DFT results

Crystal	Space group	Method	Enthalpy of mixing ΔH_mix from the P3m1 end members CoAgCu2 and NiAgCu2 [meV/atom]
Ag2 Co1 Cu4 Ni1	Pm	EAM (force field)	0.204